Computed values

## V-Ru compound V7Ru [I4/mmm], (100)-oriented surface, 4.2 Å thick layer
r²SCAN+SOC results
density of states within about 0.2 eV of the Fermi energy: 1.663 states/eV per atom